Simulation summary

1. CsCrP2S7 (space group C2): SOGGA largest local magnetic moment (spin contribution) 2.802 μ_B
2. SnGeBi2Se5 (space group No. 8), (0 1 0) facet, film thickness 8.7 Å: PET-OMAD-S (machine-learned potential) surface energy per unit area 0.26 J m⁻²
3. MnRbFrF6 (space group No. 216): DFT-PBEsol bulk modulus B_0 17 GPa
4. ZnCo2Y2 (space group No. 71), Pt_Co, sublattice concentration 1/12: r2SCAN+rVV10 DOS within ~0.4 eV of E_F 0.711 states/eV per atom, spin polarization near the Fermi level -22.11 %, total spin moment m_s of the cell 6.238 μ_B, largest local magnetic moment (spin contribution) 1.341 μ_B
5. SrBaSbI (space group No. 160), (11-20) facet, film thickness 7.3 Å: DFT-r2SCAN surface energy per unit area 0.57 J m⁻²
6. SnPtRuSc (space group No. 119), (1 0 0) facet, film thickness 10.7 Å: DFT-r2SCAN DOS within ~0.2 eV of E_F 0.479 states/eV per atom
7. AgCu2Sn3 (space group No. 167): HSEsol DOS within ~0.4 eV of E_F 0.287 states/eV per atom, SnCu–SnAg mixing energy (P63/mmc endmembers as reference) 22.30 meV per atom
8. Cu5Ag4 (space group No. 8), Co_Cu (site 2 of 5), sublattice concentration 1/20: r2SCAN+rVV10 (remark: doubtful: it includes the strain energy of another functional's geometry) substitution energy 0.66 eV